Computed values

According to HISS, a V_O–F complex near the o-Hf0.5Zr0.5O2(100)/a-SiO2 interface (5.7 Å into the amorphous SiO2 from interface 1) (remark: one site in one model; the same calculation in HSE06 missed its lab check) has a transition level above valence band of orthorhombic Hf0.5Zr0.5O2 (+1/0) of 4.72 eV and a transition level above valence band of orthorhombic Hf0.5Zr0.5O2 (0/-1) of 6.05 eV.